Calculations on an N atom (bonded to H and 2 C, and to Hf of the surface; donating an H bond to O) of intact adsorbed HNMe2 on fluorinated monoclinic HfO2(001), with 7.6 bridging F per nm² (coverage 0.95 per nm²) with PBEsol ΔSCF on r2SCAN+rVV10 geometries (remark: its lab check passed, but had no case like this; one of several forms of this termination; the surface is metastable, as it has a lower form) yield a core-level N 1s binding energy (from the vacuum level of the adsorbate-free surface, calibrated to one measured line) of 405.65 eV.
Calculations on a surface N atom (bonded to H and 2 Si; 0.3 Å below the adsorbate-free surface's top heavy atom) beside reacted Ta(NMe2)5 (split into C8H23N4Ta (on N and Si), H (on N) and C2H6N (on Si)) on bare β-Si3N4(0001) (coverage 0.67 per nm²) with PBEsol ΔSCF on r2SCAN+rVV10 geometries (remark: its lab check passed, but had no case like this; the surface is metastable, as it has a lower form; other products may be lower) yield a core-level N 1s binding energy (from the vacuum level of the adsorbate-free surface, calibrated to one measured line) of 403.52 eV and a core-level N 1s binding-energy shift (relative to the substrate's own line) of 0.71 eV.
With HSE06 ΔSCF on r2SCAN+rVV10 geometries, we obtain for a surface N atom (bonded to 3 Al, and to Mo of the adsorbate; level with the adsorbate-free surface's top heavy atom) beside reacted MoF6 (split into F4Mo (on Al and N) and 2 × F (on Al)) on clean (10-10)-oriented AlN surface (coverage 1.08 per nm²) (remark: its lab check passed, but had no case like this; other products may be lower; less sure, as electrons probably drifted into a level that the hole pulls down) a core-level N 1s binding energy (from the vacuum level of the adsorbate-free surface, calibrated to one measured line) of 402.32 eV and a core-level N 1s binding-energy shift (relative to the substrate's own line) of 1.20 eV.
With PBEsol ΔSCF on r2SCAN+rVV10 geometries, we obtain for a surface N atom (bonded to Ga, and to C of the adsorbate; 1.9 Å above the adsorbate-free surface's top heavy atom) beside reacted W(CO)6 (split into C6O5W (on Ga and N) and O (on Ga)) on clean (10-10)-oriented GaN surface (coverage 1.01 per nm²) (remark: its lab check passed, but had no case like this; other products may be lower) a core-level N 1s binding energy (from the vacuum level of the adsorbate-free surface, calibrated to one measured line) of 403.23 eV and a core-level N 1s binding-energy shift (relative to the substrate's own line) of 1.15 eV.